First-principles data

## a-S₀.₇₂Ge₀.₂₈
r²SCAN+rVV10 results
remark: a learned potential made the glass
density: 2.521 g/cm³
Young's modulus: 11.4 GPa
mean coordination: 2.56
mean bond length: 2.213 Å
formation energy: -0.233 eV/atom

## a-Ge₀.₃₅S₀.₃₅As₀.₃
r²SCAN+rVV10 results
remark: a learned potential made the glass
density: 3.991 g/cm³
Young's modulus: 33.3 GPa
mean coordination: 2.99
mean bond length: 2.380 Å
formation energy: -0.0813 eV/atom

## amorphous Al55Hf26La19 oxide
r²SCAN+rVV10 results
remark: a learned potential made the glass
density: 5.693 g/cm³
Young's modulus: 121 GPa
mean coordination of the cations: 5.44
mean bond length: 2.071 Å
formation energy: -3.48 eV/atom

## a-Hf₀.₅₈Si₀.₂₅Al₀.₁₁Ti₀.₀₆O₁.₉₄
r²SCAN+rVV10 results
remark: a learned potential made the glass
density: 6.553 g/cm³
Young's modulus: 120 GPa
mean coordination of the cations: 5.42
mean bond length: 1.977 Å
formation energy: -3.42 eV/atom

## amorphous Si45B32Al23 oxide
r²SCAN+rVV10 results
remark: a learned potential made the glass
density: 2.187 g/cm³
Young's modulus: 54.9 GPa
mean coordination of the cations: 3.71
mean bond length: 1.588 Å
formation energy: -2.85 eV/atom

## a-Ta₀.₅₄Zr₀.₂₆Ti₀.₂O₂.₂₇
r²SCAN+rVV10 results
remark: a learned potential made the glass
density: 6.587 g/cm³
Young's modulus: 105 GPa
mean coordination of the cations: 5.90
mean bond length: 2.007 Å
formation energy: -3.23 eV/atom

## a-Hf₀.₅₂Al₀.₃₁Si₀.₁₇O₁.₈₅
r²SCAN+rVV10 results
remark: a learned potential made the glass
density: 6.656 g/cm³
Young's modulus: 145 GPa
mean coordination of the cations: 5.46
mean bond length: 1.974 Å
formation energy: -3.43 eV/atom

## a-SnInZnOx (Sn:In:Zn = 64:26:10)
r²SCAN+rVV10 results
remark: a learned potential made the glass
density: 6.597 g/cm³
Young's modulus: 121 GPa
mean coordination of the cations: 5.67
mean bond length: 2.083 Å
formation energy: -1.74 eV/atom

## Zr₀.₇₈Ni₀.₂₂ metallic glass
r²SCAN results
remark: a learned potential made the glass
density: 6.887 g/cm³
mean coordination: 12.4
mean bond length: 3.069 Å
formation energy: -0.0878 eV/atom

## a-Se₀.₅₈Ge₀.₃₂S₀.₁
r²SCAN+rVV10 results
remark: a learned potential made the glass
density: 3.987 g/cm³
Young's modulus: 17.0 GPa
mean coordination: 2.63
mean bond length: 2.357 Å
formation energy: -0.208 eV/atom

## Fe₀.₆₇Hf₀.₁₃B₀.₁Co₀.₁ metallic glass
r²SCAN results
remark: a learned potential made the glass
density: 9.086 g/cm³
mean coordination: 12.3
mean bond length: 2.596 Å
formation energy: 0.00717 eV/atom

## amorphous Sn62In24Zr14 oxide
r²SCAN+rVV10 results
remark: a learned potential made the glass
density: 6.448 g/cm³
Young's modulus: 117 GPa
mean coordination of the cations: 5.87
mean bond length: 2.096 Å
formation energy: -2.02 eV/atom

## a-Ti₀.₅₁Mg₀.₄₉O₁.₅₁
r²SCAN+rVV10 results
remark: a learned potential made the glass
density: 3.595 g/cm³
Young's modulus: 122 GPa
mean coordination of the cations: 5.40
mean bond length: 1.987 Å
formation energy: -3.19 eV/atom

## a-Se₀.₆₆Ge₀.₂₈As₀.₀₆
a learned potential results
density: 3.978 g/cm³
number density: 31.13 atoms/nm³
mean coordination: 2.632

## a-Hf₀.₆₂Si₀.₁₉Y₀.₁₃La₀.₀₆O₁.₉
r²SCAN+rVV10 results
remark: a learned potential made the glass
density: 7.421 g/cm³
Young's modulus: 125 GPa
mean coordination of the cations: 6.00
mean bond length: 2.106 Å
formation energy: -3.61 eV/atom

## a-Se₀.₈₈Ge₀.₀₆Sb₀.₀₆
r²SCAN+rVV10 results
remark: a learned potential made the glass
density: 4.369 g/cm³
Young's modulus: 13.9 GPa
mean coordination: 2.20
mean bond length: 2.415 Å
formation energy: 0.0126 eV/atom

## Co₀.₆₄P₀.₂₃Ni₀.₁₃ metallic glass
r²SCAN results
remark: a learned potential made the glass
density: 8.007 g/cm³
mean coordination: 11.8
mean bond length: 2.465 Å
formation energy: -0.159 eV/atom

## amorphous silicon oxynitride (N/(N+O) = 0.28)
a learned potential results
density: 2.506 g/cm³
number density: 75.35 atoms/nm³
mean coordination of the cations: 3.995

## amorphous Sb42Ge13Te34Se11
r²SCAN+rVV10 results
remark: a learned potential made the glass
density: 5.763 g/cm³
Young's modulus: 24.7 GPa
mean coordination: 2.82
mean bond length: 2.797 Å
formation energy: 0.0150 eV/atom

## a-Al₀.₅₇Si₀.₃₆P₀.₀₇O₁.₇₅
r²SCAN+rVV10 results
remark: a learned potential made the glass
density: 2.608 g/cm³
Young's modulus: 91.9 GPa
mean coordination of the cations: 4.16
mean bond length: 1.711 Å
formation energy: -3.02 eV/atom

## amorphous Sb5Te80Se15
r²SCAN+rVV10 results
remark: a learned potential made the glass
density: 5.631 g/cm³
Young's modulus: 18.8 GPa
mean coordination: 2.30
mean bond length: 2.798 Å
formation energy: 0.0896 eV/atom

## amorphous Al50Ta21La20Si9 oxide
a learned potential results
density: 4.949 g/cm³
number density: 74.70 atoms/nm³
mean coordination of the cations: 5.243

## a-Zn₀.₃₆Ga₀.₃₂Sn₀.₂₅Ge₀.₀₇O₁.₄₈
r²SCAN+rVV10 results
remark: a learned potential made the glass
density: 5.741 g/cm³
Young's modulus: 108 GPa
mean coordination of the cations: 4.86
mean bond length: 1.972 Å
formation energy: -1.78 eV/atom

## a-La₀.₅₁Al₀.₃₄Zr₀.₁₅O₁.₅₇
r²SCAN+rVV10 results
remark: a learned potential made the glass
density: 5.336 g/cm³
Young's modulus: 100 GPa
mean coordination of the cations: 5.91
mean bond length: 2.263 Å
formation energy: -3.58 eV/atom

## Fe₀.₅₆Ti₀.₂Co₀.₁₄Nb₀.₁ metallic glass
r²SCAN results
remark: a learned potential made the glass
density: 7.305 g/cm³
mean coordination: 12.7
mean bond length: 2.677 Å
formation energy: 0.0342 eV/atom

## a-Sn₀.₄₅In₀.₂₉Zn₀.₁₈Ga₀.₀₈O₁.₆₄
r²SCAN+rVV10 results
remark: a learned potential made the glass
density: 6.449 g/cm³
Young's modulus: 118 GPa
mean coordination of the cations: 5.47
mean bond length: 2.077 Å
formation energy: -1.75 eV/atom

## amorphous Al65Nb35 oxide
r²SCAN+rVV10 results
remark: a learned potential made the glass
density: 3.942 g/cm³
Young's modulus: 124 GPa
mean coordination of the cations: 5.09
mean bond length: 1.884 Å
formation energy: -3.06 eV/atom

## a-Ti₀.₅₅Zr₀.₄₅Ox
r²SCAN+rVV10 results
remark: a learned potential made the glass
density: 4.681 g/cm³
Young's modulus: 133 GPa
mean coordination of the cations: 6.10
mean bond length: 2.038 Å
formation energy: -3.46 eV/atom

## amorphous As23S69Se8
r²SCAN+rVV10 results
remark: a learned potential made the glass
density: 2.825 g/cm³
Young's modulus: 11.2 GPa
mean coordination: 2.23
mean bond length: 2.218 Å
formation energy: 0.0131 eV/atom

## a-In₀.₅₃Ga₀.₃₇Zr₀.₁O₁.₅₅
r²SCAN+rVV10 results
remark: a learned potential made the glass
density: 6.133 g/cm³
Young's modulus: 115 GPa
mean coordination of the cations: 5.34
mean bond length: 2.070 Å
formation energy: -2.08 eV/atom

## a-Ge₀.₇₉Zr₀.₁₂Ti₀.₀₉Ox
r²SCAN+rVV10 results
remark: a learned potential made the glass
density: 3.790 g/cm³
Young's modulus: 46.2 GPa
mean coordination of the cations: 4.35
mean bond length: 1.812 Å
formation energy: -2.08 eV/atom

## a-Te₀.₅₃Si₀.₄₇
r²SCAN+rVV10 results
remark: a learned potential made the glass
density: 4.151 g/cm³
Young's modulus: 27.6 GPa
mean coordination: 2.94
mean bond length: 2.490 Å
formation energy: 0.0467 eV/atom